Ni4IrCu (space group C2/m, monoclinic) by DFT (r2SCAN) -> elastic constant (C44) 76.7 GPa, elastic constant (C55) 92.2 GPa, elastic constant (C66) 110 GPa, elastic constant (C15) 35.4 GPa, elastic constant (C25) -38.4 GPa, elastic constant (C35) 5.3 GPa
Sc6Ru5Cu (space group Immm, orthorhombic) by DFT (r2SCAN) -> electrons per atom (filled shells, Sc 3d) 1.8, band centre from the Fermi level (filled shells, Sc 3d) -1.87 eV, electrons per atom (filled shells, Ru 4d) 7.6, band centre from the Fermi level (filled shells, Ru 4d) -1.74 eV, electrons per atom (filled shells, Cu 3d) 9.7, band centre from the Fermi level (filled shells, Cu 3d) -3.25 eV
La2MnVS6 (space group P21/c) by DFT (r2SCAN) -> magnetisation 0.33 T, spin polarisation at Fermi level 100 %
C2H2CuN3 (space group P-1, triclinic) by r²SCAN+rVV10 -> gap slope with pressure -33.8 meV/GPa, calculated gap slope with log volume 0.80 eV, calculated least direct gap slope with log volume 1.45 eV, hydrostatic bulk modulus 23.6 GPa
BaV2O4(SeO3)2·H2O (space group P21/c, monoclinic) by r²SCAN shifted to the HSE06 gap -> calculated onset above band gap 0.13 eV, onset of direct absorption at 10 per μm 3.76 eV, direct absorption at 589 nm 0.00 per μm, efficiency of an ideal solar cell 0.5 μm thick by direct absorption 7.9 %
Lu2NBr3 (space group C2/m, monoclinic) by r²SCAN+rVV10 -> mean Bader basin volume (Lu) 13.8 Å³, mean Bader basin volume (N) 16.7 Å³, mean Bader basin volume (Br) 33.7 Å³
Hf5Sn2 (space group Cmcm), 119Sn Mössbauer spectrum by DFT (r2SCAN) -> mean isomer shift against CaSnO3 or SnO2 1.57 mm/s
Ba3Sb2O7 (space group I4/mmm) by DFT (r2SCAN) -> nearest neighbours (Sb–O) 2.09 Å, nearest neighbours (Ba–O) 2.62 Å
Y7In (space group Fm-3m, cubic) by DFT (r2SCAN) -> field gradient Vzz (In) 0.00 ×10²¹ V/m²
Ca3YV4O12 (space group Pm, monoclinic) by r²SCAN+U -> nearest neighbours (V–O) 1.85 Å, nearest neighbours (Y–O) 2.25 Å, nearest neighbours (Ca–O) 2.30 Å
C17H17NO2S (space group P-1, triclinic) by r²SCAN+rVV10 -> energy above hull 178 meV/atom, cohesive energy 4.97 eV/atom, density 1.44 g/cm³
Sr2Ca2Bi2O (space group I4/mmm, tetragonal) by r²SCAN+rVV10 shifted to the HSE06 gap -> calculated onset above band gap 0.15 eV, onset of direct absorption at 10 per μm 2.29 eV, direct absorption at 589 nm 6.5 per μm, efficiency of an ideal solar cell 0.5 μm thick by direct absorption 27.9 %
Y4C2F (space group Imma, orthorhombic) by DFT (r2SCAN) -> elastic constant (C11) 154 GPa, elastic constant (C12) 30.8 GPa, elastic constant (C13) 55.5 GPa, elastic constant (C22) 155 GPa, elastic constant (C23) 67.3 GPa, elastic constant (C33) 138 GPa
TlTbSe2 (space group R-3m) by hybrid DFT (HSE06) (remark: 4f levels left out) -> calculated band gap 1.72 eV
LiNbO3-type LiUO3 by r²SCAN+U -> electron mass (in the ab plane) 4.3 m_e, electron mass (along c) 2.5 m_e
KBi(IO3)3(OH) (space group P-1, triclinic) by DFT (r2SCAN) -> calculated least direct gap 3.63 eV, calculated band gap with spin-orbit coupling 3.29 eV